{"formula": "monoclinic KSi2P3", "sg": "C2/c", "case": "As atom occupying a Si lattice site, Wyckoff position 8f (0.22, 0.44, 0.63), at the chemical potential limit most favorable to the defect", "xc": "r2SCAN with HSE06 band edges", "defect formation energy at the valence band maximum (q = +1) [eV]": 0.02, "defect formation energy at the valence band maximum (q = 0) [eV]": 1.41, "defect formation energy at the valence band maximum (q = -1) [eV]": 3.22}
{"formula": "trigonal Hf2(CN2)N2", "sg": "P-3m1", "case": "Al atom occupying a Hf lattice site", "xc": "r2SCAN with HSE06 band edges", "acceptor level (0/-) above E_v [eV]": 0.37, "acceptor level (0/-) below E_c [eV]": 3.17}
{"formula": "C40 CrSi2", "sg": "P6222", "case": "(0001) surface, ending in CrSi2 over CrSi2, from the bulk band edges", "xc": "HSE06", "EA [eV]": 2.8}
{"formula": "β-tin(II) diphosphate(010) surface", "sg": "P-1", "case": "a half-occupied layer of O termination above Sn", "xc": "r²SCAN", "computed electronic band gap of the surface [eV]": 3.57}
{"formula": "Ti3GaC2 MAX phase", "xc": "r²SCAN", "minimum Ti–C interatomic distance [angstrom]": 2.07, "minimum Ti–Ga interatomic distance [angstrom]": 2.83}
{"formula": "NaCaMn2(HPO4)2(PO4)", "sg": "C2/c", "case": "(010) surface, ending in half a plane of H4O4 over Na, from the bulk band edges", "xc": "r2SCAN+U", "EA [eV]": 1.6}
{"formula": "tetragonal SnGeO4", "sg": "I4_1md", "case": "Ho atom occupying a Sn lattice site", "xc": "r2SCAN with HSE06 band edges", "remark": "further charges may be stable; 4f levels left out", "acceptor level (0/-) above E_v [eV]": 0.84, "acceptor level (0/-) below E_c [eV]": 2.22}
{"formula": "Mg4TiN4", "sg": "P-1", "case": "Li on Mg's site, site 2i at 0.24 0.98 0.09", "xc": "r2SCAN with HSE06 band edges", "remark": "further charges may be stable", "no. of unpaired e⁻ (charge 0)": 1, "no. of unpaired e⁻ (charge -1)": 0.00}
{"formula": "tetragonal LaYRu", "sg": "I4mm", "xc": "r2SCAN+rVV10", "monolayer thickness between outermost atomic centers [angstrom]": 3.40, "layer strain upon isolation from the bulk [%]": -0.8, "layer-to-layer distance in the crystal [angstrom]": 6.82, "distance of closest approach between atoms of different layers [angstrom]": 4.21}
{"formula": "AgIn0.9Al0.1Te2", "sg": "I-42d", "case": "random substitutional alloy", "xc": "r2SCAN+rVV10", "mixing energy per atom (ΔE_mix) [meV atom⁻¹]": 0.8, "interaction parameter Ω [eV per shared site]": 0.034, "density [g/cm³]": 5.88, "excess volume relative to Vegard's law [%]": 0.0}
{"formula": "α-Gd2NCl3(100) surface", "case": "Cl termination above Gd, from the bulk band edges", "xc": "r²SCAN", "EA [eV]": 3.4}
{"formula": "alpha-aluminium oxide", "sg": "R-3c", "case": "N atom occupying an O lattice site adjacent to a N atom occupying an O lattice site", "xc": "HSE06", "E_bind for Fermi energy at mid-gap (> 0 is attractive) [eV]": -0.45, "E_bind for Fermi energy at the conduction band edge (> 0 is attractive) [eV]": -0.45, "E_bind for neutral pair from neutral constituents (> 0 is attractive) [eV]": 0.98}
{"formula": "tetragonal In4Se(100) surface", "sg": "I4/m", "case": "a half-occupied layer of Se termination above In", "xc": "r2SCAN+rVV10", "direction-averaged surface stress (tensile positive) [N/m]": 0.3}
{"formula": "tetragonal AgCd2InS4", "sg": "I-42m", "case": "antisite Cd on the Ag sublattice, growth conditions most conducive to defect formation", "xc": "r2SCAN+rVV10 with HSE06 band edges", "formation energy with the Fermi level at midgap [eV]": 0.09}
{"formula": "kesterite Cu2BeSnSe4(103) surface", "case": "a half-occupied layer of Sn termination above Se", "xc": "r²SCAN", "E_vac − E_F [eV]": 5.2}
{"formula": "orthorhombic Mg2InPN4", "sg": "Pmn2_1", "case": "antisite In on the N sublattice, 4b site (0.21, 0.82, 0.1)", "xc": "r2SCAN with HSE06 band edges", "remark": "further charges may be stable", "no-phonon line energy for electron trapping by the defect in charge state +3 [eV]": 1.81, "Franck–Condon shift for electron capture at charge +3 [eV]": 0.54, "mean phonon energy E_ph for capture of an electron by the +3 charge state [meV]": 62, "lower bound to the Huang-Rhys S factor for electron capture at a centre in charge state +3": 8.8, "classical NMP barrier (e⁻ capture, initial charge state +3) [eV]": 0.73, "vertical emission energy for radiative electron capture by the +3 state [eV]": 1.26}